## PdPt₁₄W in P4/mmm, neutral Va_Pt defect (site 4 of 5), simulation box of 32 atoms
DFT (r2SCAN) results
average outward displacement of the defect's nearest neighbors: -0.070 Å
maximum host-atom displacement Δr_max: 0.097 Å

## (110)-oriented Zn₄Cu₅Ag surface in P4/mmm, 4.2 Å thin film
DFT (r2SCAN) results
remark: doubtful: the cells may differ in a second way, such as a distortion that only some of them made, so their differences needn't come from the stated change
N(E) within ~0.2 eV of EF: 0.400 states/eV per atom

## InAu₃Y₃Mg₂ in Cm, Hg_Au defect (next to 2 In, 4 Mg and 3 Y), 1 in every 9 substituted
HSEsol results
N(E) within ~0.4 eV of EF: 0.508 states/eV per atom

## CoAsO₄ in Pnc2
DFT (r2SCAN) results
theoretical largest eigenvalue gap in the neighborhood of the Fermi level: 1.157 eV
theoretical energy separation between the highest filled and lowest empty states: 1.157 eV

## MoTiW₂S₈ in Pmm2, neutral Va_S defect (next to 2 Ti and 1 W), supercell size: 24 atoms, reference: pure elements
r2SCAN-L results
remark: doubtful: it includes the strain energy of another functional's geometry
defect formation energy: 2.03 eV

## AlCoMn₂ in P4mm, Fe_Co defect, 1 in every 8 substituted
PET-OMat-S (machine-learned potential) results
ΔE_sub: 0.43 eV

## WTa₃S₇Se in Cm, neutral Va_Ta defect (site 3 of 3), supercell size: 36 atoms, reference: pure elements
rVV10 results
defect formation energy: 5.15 eV

## Co2Al3 in R-3m, (10-11) surface, 4.7 Å film
DFT (r2SCAN) results
remark: doubtful
spin polarisation near the Fermi level: -0.10 %

## (010)-oriented ScSbTe₃ surface in Pnma, 4.2 Å thin film
BEEF-vdW results
ionization potential (IP): 5.58 eV

## Mg4ZnSe5 in I-4m2
mBEEF results
remark: doubtful: it includes the strain energy of another functional's geometry
formation energy per atom: -1.28 eV per atom

## SnIn₈Ca₂ in Cmmm, Ga_In defect (site 3 of 3), 1 in every 24 substituted
DFT (r2SCAN) results
lattice parameter a: 6.590 Å
unit-cell parameter b: 6.612 Å
c-axis length: 13.56 Å
⟨dNN⟩ (dopant site, 10-fold coordination): 3.186 Å
per-atom volume change ΔV/V0: -0.883 %

## ZnZr₂C in Cmcm
DFT (PBEsol) results
formation energy per atom: -0.66 eV per atom

## BaZnSn in P63/mmc, (11-20) surface, 7.0 Å film
GAM results
N(E) within ~0.2 eV of EF: 0.691 states/eV per atom

## Hf2Zn in I4/mmm, (100) surface, 8.0 Å film
DFT (PBEsol) results
work function φ: 3.71 eV

## Mo₃V₄ in R-3m, neutral Va_V defect (site 2 of 2), simulation box of 28 atoms
DFT (r2SCAN) results
average outward displacement of the defect's nearest neighbors: -0.020 Å
maximum host-atom displacement Δr_max: 0.099 Å

## Ni₂Pd₉Te in P4/mmm
DFT (r2SCAN) results
remark: doubtful: the run may have ended in a false, metastable or unconverged electronic or spin state
N(E) within ~0.4 eV of EF: 1.098 states/eV per atom
spin polarisation near the Fermi level: -43.42 %
largest local magnetic moment (spin contribution): 1.047 μB

## (110)-oriented InMgLi₂ surface in Fm-3m, 7.0 Å thin film
hybrid DFT (HSE06) results
remark: doubtful: it includes the strain energy of another functional's geometry
surface energy per unit area: 0.74 J m⁻²

## RhSbS₃, Ni_Rh defect in a sheet, 1 in every 8 substituted
DFT (PBEsol) results
remark: doubtful: the moment doesn't fit the electron count, so bands are partly filled on this k-mesh
total magnetic moment per cell: 1.5 μB
largest local magnetic moment (spin contribution): 0.906 μB

## SnAt2 in P63mc, sheet, 1 layer
N12-SX results
theoretical smallest direct gap: 2.629 eV
mh* (harmonic average over directions): 0.717 m_e

## (110)-oriented Au₄NiY₅ surface in P4/mmm, 5.0 Å thin film
DFT (PBEsol) results
work function φ: 3.25 eV

## MoTiGe₄, (110) thin film, ~8 Å thick, indexed on the ordered crystal's axes, outermost Ge replaced by Al
vdW-DF3-opt1 results
work function φ: 4.28 eV

## SnHgSr in Cmc2₁, La_Sr defect, 1 in every 8 substituted
hybrid DFT (HSE06) results
N(E) within ~0.4 eV of EF: 0.291 states/eV per atom

## Ga₅InP₂As₄ in Pmm2, neutral Va_Ga defect (site 4 of 5), supercell size: 24 atoms, reference: pure elements
MACE-MPA-0 (machine-learned potential) results
defect formation energy: 2.52 eV

## Zn2SiO4 in I-42m, (100) surface, 9.4 Å film
MACE-MPA-0 (machine-learned potential) results
surface energy per unit area: 0.80 J m⁻²

## (100)-oriented AuY₅Se₄ surface in I4/m, 13.6 Å thin film
hybrid DFT (HSE06) results
work function φ: 2.74 eV

## MgZn6Ga2 in Immm
SevenNet-0 (machine-learned potential) results
B0: 57 GPa

## (11-20)-oriented CuKTe surface in P6₃/mmc, 11.0 Å thin film
HSE12s results
theoretical band gap Eg: 2.28 eV

## Mo₃K₂As₃ in P-6m2, Ge_As defect (site 1 of 2), 1 in every 12 substituted
DFT (r2SCAN) results
N(E) within ~0.4 eV of EF: 0.492 states/eV per atom

## (010)-oriented Pd₂B surface in Pnnm, 5.1 Å thin film
HSEsol results
work function φ: 4.81 eV

## GdNi3PdIn in R3m
HISS results
remark: doubtful: it includes the strain energy of another functional's geometry
energy relative to the composition-weighted average of GdNi₄In and GdPd₄In in their F-43m forms: -122.0 meV/atom

## MoMg₃O₆ in R-3, neutral Hᵢ defect, simulation box of 40 atoms
r2SCAN+rVV10 results
theoretical largest eigenvalue gap in the neighborhood of the Fermi level: 2.716 eV
theoretical energy separation between the highest filled and lowest empty states: 0.306 eV

## (110)-oriented ZnSr₂Ba surface in P4mm, 8.5 Å thin film
DFT (r2SCAN) results
nearest-neighbor distance averaged over all atoms: 3.553 Å
film thickness (nucleus to nucleus): 5.979 Å
minimum nearest-neighbour distance: 3.215 Å